Simulation summary

A Zn atom (bonded to 4 O at 1.87 to 2.14 Å) in amorphous InGaZnO4 of low density (5.24 g/cm³) (defect-free, quenched sample 3) was studied in LAK on r²SCAN geometries (remark: such values missed their lab check; a learned potential made the glass), where its ⁶⁷Zn quadrupolar coupling constant C_Q equals 30.1 MHz. cyclo[C(CH₃)CH₂CH₂CH₂CH₂CH₂]_ads → cyclo[C(CH₃)CH₂CH₂CH₂CH₂CH]_ads + H_ads at the molybdenum (110) surface was studied in harmonic transition-state theory on r²SCAN+rVV10//rev-vdW-DF2 (remark: the same calculation in rev-vdW-DF2 missed its lab check on barriers), where its decadic logarithm of the forward rate coefficient in s⁻¹ at 200 °C equals 11.9, its decadic logarithm of the forward rate coefficient in s⁻¹ at 300 °C equals 12.1, its decadic logarithm of the forward rate coefficient in s⁻¹ at 400 °C equals 12.3 and its log10 of the site-normalized backward rate constant in s⁻¹ at unit coverages, 300 °C equals 3.9. The reaction [C2H3O2]* + MoOCl4 → Cl* + [C2H3O2]MoOCl3* at a full inhibitor layer of acetic acid (bound by AcOH → C2H3O2* + ½ H2; 7.4 per nm²) on clean W(110) surface (A = 1.48 nm² per cell) was studied in optB88-vdW//r²SCAN+rVV10 (remark: not checked against measurements; from a constrained structure, not a true saddle; its electronic state is in doubt; the adsorbed precursor is ionized, so this holds only at about one per cell), where its activation energy Ea referenced to the adsorbed state equals 4.35 eV. A substitutional hafnium impurity at the aluminum site in Al₃Sc [Pm-3m, #221] was studied in RPBE + defect scattering theory (remark: not checked against measurements), where its Δρ0/c in the dilute limit equals 30.3 μΩ cm per at.%.